Computed values

beryllium volume diffusion in crystalline fcc rhodium by RPBE (remark: the same calculation in r2SCAN missed its lab check) => energy of substitutional Be relative to the lowest-energy Be configuration there 0.00 eV, ΔE(Be_Rh–V_Rh) vs. the lowest-energy Be configuration there 1.68 eV, Be interstitial(cy) energy relative to the Be ground-state configuration there 1.21 eV